First-principles data

Compound  Symmetry  Case  Functional  Remark  Result
HfTaSSe3  Pm, #6  ultrathin sheet, 2L  r2SCAN meta-GGA  -  mean density of states in a window of roughly ±0.2 eV centred on EF 0.350 states/eV per atom
HfAl  -  (110) thin film, ~12 Å thick, outermost Hf replaced by Ta  DFT (PBEsol)  -  mean density of states in a window of roughly ±0.2 eV centred on EF 0.692 states/eV per atom
Ca3RhIn3Ge2  -  (10-10) thin film, thickness: approx. 13 Å, indexing: ordered cell, substitution: Ba for outermost Ca  r2SCAN meta-GGA  -  mean density of states in a window of roughly ±0.2 eV centred on EF 0.569 states/eV per atom
RhCu  I41/amd, #141  (1 0 1) slab, slab thickness = 9.9 Å  mBEEF  -  mean density of states in a window of roughly ±0.2 eV centred on EF 1.195 states/eV per atom
Pt2CuAl  I4/mmm  (100) surface, 9.9 Å film  DFT-LDA  -  mean density of states in a window of roughly ±0.2 eV centred on EF 0.369 states/eV per atom
In4GeS3  I4/mmm  (100) surface, 11.2 Å film  r2SCAN meta-GGA  -  mean density of states in a window of roughly ±0.2 eV centred on EF 0.216 states/eV per atom
Ni2AuCuSn4  P-3m1, #164  (10-10) slab, slab thickness = 7.0 Å  DFT (PBEsol)  -  mean density of states in a window of roughly ±0.2 eV centred on EF 0.567 states/eV per atom
ScZrTi2P2  I4mm  (100) surface, 5.5 Å film  r2SCAN meta-GGA  -  mean density of states in a window of roughly ±0.2 eV centred on EF 1.223 states/eV per atom
Pd8InGa2  Immm, #71  (0 0 1) slab, slab thickness = 12.1 Å  r2SCAN meta-GGA  -  mean density of states in a window of roughly ±0.2 eV centred on EF 0.342 states/eV per atom
Sr2PtSn6  P-3m1  -  r2SCAN+SOC  -  mean density of states in a window of roughly ±0.2 eV centred on EF 0.423 states/eV per atom
Ni3CuSn3  Cm, #8  (0 1 0) slab, slab thickness = 8.1 Å  DFT-LDA  -  mean density of states in a window of roughly ±0.2 eV centred on EF 0.642 states/eV per atom
Ag2In2Sn  P4/mbm  (100) surface, 8.2 Å film  r2SCAN meta-GGA  doubtful  mean density of states in a window of roughly ±0.2 eV centred on EF 0.419 states/eV per atom
VB3  C2/m, #12  (0 0 1) slab, slab thickness = 11.0 Å  HSE06 hybrid DFT  -  mean density of states in a window of roughly ±0.2 eV centred on EF 0.372 states/eV per atom
MgRuCoSi  F-43m  (110) surface, 10.3 Å film  vdW-DF-cx  -  mean density of states in a window of roughly ±0.2 eV centred on EF 0.844 states/eV per atom
ZrAu2  -  (100) thin film, ~7 Å thick, outermost Au replaced by Ag  DFT (PBEsol)  -  mean density of states in a window of roughly ±0.2 eV centred on EF 1.004 states/eV per atom
EuNiGe3  I4mm  -  DFT (PBEsol)  -  mean density of states in a window of roughly ±0.2 eV centred on EF 0.640 states/eV per atom; electron spin polarization in an energy window around EF 49.67 %; maximum local spin moment 6.708 μB